Compound; Case; Method; Bond order between titanium and coordinated OH⁻ from Wiberg analysis; Lowest Ti–O(H2O) WBI; Largest Wiberg index between titanium and any aqua ligand
aqueous [Ti(OH)(H2O)5]³⁺ ion; octahedral coordination, spin singlet; ωB97M-V/SMD//B3LYP-D4 with no outer waters; 1.49; 0.37; 0.50